Calculated properties

r2SCAN+U gives Tl2UCl6 in C2/m a volume of 31.6 A^3/atom. r2SCAN meta-GGA gives Ac2BiHO in #119 a calculated band-gap energy of 0.00 eV.